Task: estimate the r2SCAN on HSE06 geometries result for the complex formed by a tin atom occupying a hafnium lattice site and a zirconium atom occupying a hafnium lattice site (Sn_Hf–Zr_Hf) in monoclinic HfO2 (charge -1, spin 1/2, about C1 symmetry, nucleus: O with 2 Hf at 2.01 to 2.10 Å and 1 Sn at 2.07 Å, 2.07 Å from the atom with the most spin) (remark: this charge is never the stable one).
Answer: ¹⁷O nuclear quadrupole coupling e²Qq/h -1.95 MHz and net spin within the atom's Voronoi cell 0.060 electrons

Task: estimate the r2SCAN on HSE06 geometries result for the complex formed by a fluorine atom occupying an oxygen lattice site and a magnesium atom occupying a hafnium lattice site (F_O–Mg_Hf) in ZrHfO4 (Pc, No. 7) (polar orthorhombic phase, Hf and Zr in alternate (001) planes, charge 0, spin 1/2, on the O site with 1 Hf and 2 Zr at a mean 2.11 Å, about C1 symmetry, nucleus: O with 1 Hf at 2.00 Å, 1 Zr at 2.10 Å and 1 Mg at 2.16 Å, 2.63 Å from the atom with the most spin) (remark: this charge is never the stable one).
Answer: ¹⁷O nuclear quadrupole coupling e²Qq/h -1.02 MHz and net spin within the atom's Voronoi cell 0.077 electrons

Q: What does r2SCAN on HSE06 geometries give for Mo on Al's site in α-Al2O3 (R-3c) (charge 0, spin 3/2, about C3 symmetry, nucleus: O with 3 Al at 1.84 to 2.02 Å and 1 Mo at 2.08 Å, 2.08 Å from the atom with the most spin, mean of 3 alike)?
A: The ¹⁷O nuclear quadrupole coupling e²Qq/h is 2.30 MHz and the net spin within the atom's Voronoi cell is 0.072 electrons.